Calculated properties

two-atom system of uncharged Os and Pt in free space, energies in the center-of-mass system, classical scattering by the repulsive branch of the lowest state identified | scalar-relativistic ωB97M-V (remark: not checked against measurements) | diffusion cross-section Q⁽¹⁾ at E = 100 eV 5.31 Å² | diffusion cross-section Q⁽¹⁾ at E = 300 eV 3.66 Å² | diffusion cross-section Q⁽¹⁾ at E = 1000 eV 2.23 Å² | diffusion cross-section Q⁽¹⁾ at E = 3000 eV 1.32 Å²
gas-phase dissociative ionization e⁻ + SiCl2(NHtBu) → SiCl(NHtBu) + Cl⁺ + 2 e⁻ | r2SCAN-D4//ωB97X-D3(BJ) (remark: not checked against measurements) | 0 K thermochemical threshold energy 16.00 eV
diamond cubic Si (Fd-3m, no. 227), Y_Si, q = +1, Y relaxed off-site, no electron–phonon scattering, defect density 1e20 cm⁻³ | HSE06 (partly with r2SCAN force constants) + T-matrix and Boltzmann transport (remark: the same calculation in r2SCAN missed its lab check on dopants that give free carriers; rough, as its electronic state depends on the k-points) | mean phonon scattering rate at 1 THz due solely to defect-induced IFC changes 0.39 ns⁻¹ | mean phonon scattering rate at 1.5 THz due solely to defect-induced IFC changes 2.2 ns⁻¹ | mean phonon scattering rate at 2 THz due solely to defect-induced IFC changes 11 ns⁻¹ | mean phonon scattering rate at 3 THz due solely to defect-induced IFC changes 100 ns⁻¹ | mean phonon scattering rate at 4 THz due solely to defect-induced IFC changes 210 ns⁻¹ | mean phonon scattering rate at 6 THz due solely to defect-induced IFC changes 150 ns⁻¹
Ru (0001), bare, reaction C3H8ClSi* + H2O → SiMe3Cl + OH* at a full inhibitor layer of chlorotrimethylsilane (bound by SiMe3Cl → SiC3H8Cl* + ½ H2; 1.9 per nm²), cell footprint 1.57 nm² | optB88-vdW//r2SCAN+rVV10 (remark: r2SCAN+rVV10 missed its lab check on layers' densities and losses; some of the layer's molecules broke further as it was packed; the reference surface relaxed to a lower form; the surface rearranged as it relaxed) | energy of the adsorbed products relative to the separated reactants -0.40 eV | reaction energy from the separated reactants to the separated products 0.02 eV | energy of the separated products relative to the separated reactants, with surface annealing -0.19 eV | energy cost of desorbing the volatile by-product 0.42 eV
bare NiSi(010), in the setting Pnma, whose b is the shortest axis, S atom (bonded to 2 H, and to 2 Ni of the surface) of intact adsorbed H2S, coverage 0.89 per nm² | PBEsol ΔSCF on r2SCAN+rVV10 geometries (remark: not checked against measurements; the thin slab distorts; the surface is metastable, as it has a lower form; at best metastable, as a reacted form is lower; a bond of the surface opens) | shift in S 2p3/2 core ionisation energy (binding energy plus adsorbate-free surface work function) relative to sulfur attached to 2 H in H2S gas -1.15 eV
4% biaxially tensile-strained free-standing ML 2H-WS2 containing one W_S defect | r2SCAN+rVV10 (remark: not checked against measurements) | E_f(q = 0) relative to bcc W and α-S 6.74 eV | E^f(q = 0) at the W-rich limit 5.54 eV | E^f(q = 0) at the S-rich limit 9.13 eV
bare W(110) surface relative to amorphous SiO2 with 4.1 OH nm⁻², initial uptake of tricarbonyl(trimethylenemethane)ruthenium after the inhibitor acetylacetone (enol) (100 Pa; a layer with a one-molecule gap in each cell wherever it stays), 10 Pa precursor partial pressure | transition-state theory on rev-vdW-DF2//r2SCAN+rVV10 (no better than guessing on published processes) (remark: this method missed its lab check on sticking probabilities; first steps on ideal surfaces, not a film's selectivity; one patch of a glass that a learned potential made; the reference surface relaxed to a lower form; the slab has a lower form; this approach missed its lab check on selectivity; uptake on W(110) may be too high) | log10 of the W(110)/SiO2 uptake rate ratio at 150 °C 8.7
bare (111)-oriented copper surface, reacted SbCl3 (split into Sb (on Cu) and 3 × Cl (on Cu)), surface concentration Γ = 1.14 nm⁻² | r2SCAN on r2SCAN+rVV10 geometries (remark: other products may be lower) | work function (WF) of the surface with the adsorbed species 5.11 eV
bare (110)-oriented molybdenum surface, ordered monolayer of the amine C12H27N (R-NH2 → RNH2*, R = dodecyl), packing density 3.58 molecules/nm², 1 per supercell | rev-vdW-DF2 (remark: this kind of calculation missed its lab check; such tilts were far too large) | chain tilt with respect to the substrate normal 51 deg
gas-phase reaction InH2(NEtMe) → InH(NEtMe) + H | a collision-limit estimate on CCSD(T)//PBE0-D3(BJ) (remark: not checked against measurements) | log₁₀ of the upper-bound high-pressure-limit rate coefficient in s⁻¹ at 200 °C -16.5 | log₁₀ of the upper-bound high-pressure-limit rate coefficient in s⁻¹ at 300 °C -10.7 | log₁₀ of the upper-bound high-pressure-limit rate coefficient in s⁻¹ at 400 °C -6.7
[Ru(H2O)6]³⁺(aq) + C2H3O3⁻(aq) ⇌ [Ru(C2H3O3)(H2O)4]²⁺(aq) + 2 H2O, ligand, in any protonation state: glycolate | r2SCAN-D4/SMD//B3LYP-D4 with 12 explicit outer waters (remark: the same calculation in ωB97M-V/SMD missed its lab check; the method's mean absolute error on like measurements is 1.9 log units) | decadic logarithm of the complexation constant at 25 °C 6.5
amorphous InGaZnO4 with 6.9 OH per nm², reaction HfCl4 → HfCl3* + Cl* at a full inhibitor layer of aniline (bound by aniline + OH* → C6H6N* + H2O; 4.3 per nm²), less one molecule per cell,, 1.16 nm² cell | rev-vdW-DF2//r2SCAN+rVV10 (remark: not checked against measurements; one patch of a glass that a learned potential made; the slab has a lower form) | energy of the adsorbed products relative to the separated reactants -0.87 eV
the gas-phase reaction Al(Me-amd)(CH3)2 → Al(CH3NC(CH3)NCH2)(CH3)2 + H, Me-amd: N,N'-dimethylacetamidinate | r2SCAN-D4//PBE0-D3(BJ) (remark: not checked against measurements) | heat of reaction, ΔH, at 298 K 341.5 kJ/mol
W (110), bare, reaction [C2H5O]* + Ru(tmm)(CO)3 → [C2H5O]Ru(tmm)(CO)2* + CO (Ru(tmm)(CO)3 = tricarbonyl(trimethylenemethane)ruthenium) at a full inhibitor layer of ethanol (bound by EtOH → C2H5O* + ½ H2; 6.7 per nm²), less one molecule per cell,, cell footprint 1.48 nm² | optB88-vdW//r2SCAN+rVV10 (remark: not checked against measurements; from a constrained structure, not a true saddle; the reference layer relaxed to a lower form) | ΔETS (vs. separated reactants) 4.03 eV | activation barrier relative to the adsorbed state 4.43 eV
alpha-Al2O3, O_i–H_i center, charge 0, spin 1/2, about C1 symmetry, nucleus: Al with 6 O at 1.84 to 2.06 Å, 1.89 Å from the atom with the most spin | DD-PBE0 on HSE06 geometries (remark: this charge is never the stable one) | Voronoi spin population of the atom -0.006 electrons
reaction Cu(acac)2* → Cu(acac)* + acac* on Al-terminated θ-CuAl2(001) precovered with 1.1 acac per nm², 1.83 nm² cell, acac: acetylacetonate | rev-vdW-DF2 (remark: this method missed its lab check on clean surfaces' barriers; the barrier may be far too high, as the path may not begin at the reactant's lowest pose; the surface itself rearranges) | Ea,app (from the gas-phase reactant) -3.61 eV
hydroxylated wurtzite ZnO(0001) with a bridging OH density of 5.6 × 10¹⁴ cm⁻², surface Zn atom (bonded to 3 O, and to F of the adsorbate; 1.5 Å below the adsorbate-free surface's top heavy atom) beside the adsorbed product of the step O-H* + WF6 → O-WF5* + HF, surface concentration Γ = 0.92 nm⁻² | r2SCAN ΔSCF on r2SCAN+rVV10 geometries (remark: its lab check passed, but had no case like this; the slab has an unscreened polarization field; the product may have lower forms) | final-state (screening) contribution to the Zn 2p3/2 binding energy shift from the substrate line 0.22 eV
the gas-phase dissociation SbH2(iPr) → SbH2 + iPr | CCSD(T)//ωB97X-D3(BJ) (remark: not checked against measurements) | bond cleavage energy at 0 K 2.13 eV
HfO2/SiO2 on a (110)-oriented silicon substrate, O atom (bonded to 2 Si at 1.59 Å with an angle of 146°; 1.9 Å into the amorphous SiO2 from the SiO2/HfO2 interface nearest the channel's upper face) in a stack | r2SCAN ΔSCF on HSE06 geometries (remark: atoms' shifts narrowly missed their lab check; one small model of the interface) | ΔBE(O 1s) vs. the interior mean of the a-SiO2 on the channel's top surface 0.33 eV
a-InGaZnO (In:Ga:Zn = 1:1:2), O atom (bonded to 1 In and 2 Ga; 2.93 Å from the defect) at an O vacancy (charge +2; the missing O was bonded to 1 Ga and 2 Zn; nearest metals Zn at 2.4 Å, Zn at 2.5 Å, Ga at 3.0 Å, Zn at 3.6 Å and Zn at 3.6 Å) | LAK on r2SCAN geometries (remark: such values missed their lab check; a learned potential made the glass) | nuclear quadrupole coupling constant C_Q of ¹⁷O 4.37 MHz
electrode reaction [PtCl3(OH)2(H2O)]⁻ + 2 H⁺ + 2 e⁻ = [PtCl3(H2O)]⁻ + 2 H2O in water | ωB97M-V/C-PCM//B3LYP-D4 with no outer waters (remark: the same calculation in ωB97M-V/SMD missed its lab check; a species may have a lower form) | standard reduction potential vs. SHE 1.31 V
CrB-type HfAl (Cmcm, no. 63), DFT-r2SCAN optimised structure, a0 < c0 < b0 | r2SCAN + spin-orbit coupling | ballistic-limit conductance per cross-sectional area, current crossing the (111) plane 0.725 ×10¹⁵ S/m²
ZnSe (F-43m), intrinsic stacking fault on (111), under 3% compressive strain along the plane's normal, counting the work against that constant stress | r²SCAN (remark: not checked against measurements) | fault energy per unit area 29.3 mJ/m²
LaPd (Cmcm, no. 63), (011) surface orientation, in-plane transport direction orthogonal to [100], no grain boundaries, purely diffuse surface scattering | r2SCAN + a Boltzmann size-effect model (remark: not checked against measurements; its bulk resistivity comes from a calculation that missed its lab check) | square-wire resistivity at 295 K and 5 nm linewidth 59.5 μΩ·cm | square-wire resistivity at 295 K and 10 nm linewidth 43.3 μΩ·cm | square-wire resistivity at 295 K and 20 nm linewidth 35.5 μΩ·cm
methyl-terminated amorphous SiO2 with residual OH (2.8 Si-CH3 and 1.4 OH per nm²), a model of SiOCH, reaction O-H* + Ru(acac)3 → O-Ru(acac)2* + Hacac (Ru(acac)3 = tris(acetylacetonato)ruthenium) at a full inhibitor layer of bis(dimethylamino)dimethylsilane (bound by SiMe2(NMe2)2 + H* → SiC4H12N* + C2H7N; 0.7 per nm²), 1.45 nm² periodic slab, gas held at 10 Pa | transition-state theory on HSE06-D3(BJ)//r2SCAN+rVV10 (remark: not checked against measurements; one patch of a glass that a learned potential made; the slab may have a lower form; with estimated vibrations) | log10 of the back-reaction rate constant in s⁻¹ at 250 °C 7.9 | log10 of the reaction probability at 250 °C -24.4
reaction 2 Ru(CO)5(g) + Si3H8(g) → Ru2Si3(s) + 10 CO(g) + 4 H2(g) | rev-vdW-DF2 (remark: this method missed its lab check, putting depositions too far uphill) | reaction energy (electronic) 3.07 eV | Gibbs reaction energy at 200 °C, all gases at 1 bar each -4.20 eV | Gibbs reaction energy at 300 °C, all gases at 1 bar each -5.57 eV | Gibbs reaction energy at 400 °C, all gases at 1 bar each -6.93 eV
wurtzite AlN with 8.33% Sc on the cation sublattice, (0001)-oriented film at -3% epitaxial strain, biaxial, one Al44Sc4N48 special quasirandom structure, uniform switching through the hexagonal layered (h-BN-type) phase | LDA | ½ΔP on switching, c-axis component 146.6 μC/cm²
wurtzite AlN, v_Al–Y_Al center, N↑ − N↓ equivalent to 2 μB at q = -1 and 1 μB at q = -2, higher-lying local minimum at q = -2 | HSE06 (remark: such values missed their lab check) | lattice relaxation energy in charge state -1, starting from the relaxed structure of charge state -2 0.70 eV | dimensionless Huang–Rhys coupling constant S for the defect relaxing in charge state -1 from its charge -2 geometry 14 | 1D effective phonon energy ħΩ, charge -1, -1/-2 CCD 42 meV | lattice relaxation energy in charge state -2, starting from the relaxed structure of charge state -1 0.75 eV | dimensionless Huang–Rhys coupling constant S for the defect relaxing in charge state -2 from its charge -1 geometry 15 | 1D effective phonon energy ħΩ, charge -2, -1/-2 CCD 40 meV
rhombohedral BaTiO3, Ga_Ba | HSE06 (remark: this method missed its lab check) | highest stable charge state 1 e | lower limit of the stable charge states -1 e
Sc2Ni (Fd-3m, no. 227), structure optimized with r2SCAN | HSE06 + Boltzmann transport with a constant relaxation time (remark: the same calculation in r2SCAN missed its lab check on Hall coefficients for a constant mean free path) | low-field ordinary Hall constant at 295 K (positive if hole-like) 7.77 ×10⁻¹⁰ m³/C
Pt (111), bare, reaction Ru(tmm)(CO)3 → Ru(tmm)(CO)2* + CO* (Ru(tmm)(CO)3 = tricarbonyl(trimethylenemethane)ruthenium) at a full inhibitor layer of ethanol (bound by EtOH → C2H5O* + ½ H2; 4.2 per nm²), less one molecule per cell,, cell footprint 1.67 nm² | optB88-vdW//r2SCAN+rVV10 (remark: not checked against measurements; the top may be a constrained point on the way into the layer) | ΔETS (vs. separated reactants) 0.33 eV | transition-state destabilization by the inhibitor (positive if raised), inhibited minus uninhibited surface at their respective best sites 3.36 eV
oxidative reaction of the HO2⁻ ion with the Ge–Ge linkage of GeH2F–GeH3 (a molecular model of germanium) in aqueous medium, extra explicit H2O: 3, etchant: 1 mol/L, reaction type: multistep oxidation | ωB97M-V/SMD//B3LYP-D4 (remark: this method missed its lab check; probably too high, as this functional overestimates saddles with a long O-O bond; ωB97M-V's barriers for Ge and SiGe are far above those from measured etch rates) | gas-phase electronic term ΔE‡_gas of the Gibbs energy of activation at 25 °C 74.0 kJ/mol | continuum solvation contribution to the Gibbs energy of activation at 25 °C 21.8 kJ/mol | ZPE contribution to ΔG‡ at 25 °C -5.5 kJ/mol | thermal contribution to the activation enthalpy (excluding zero-point energy) at 25 °C -1.7 kJ/mol | −TΔS contribution to ΔG‡ at 25 °C 3.4 kJ/mol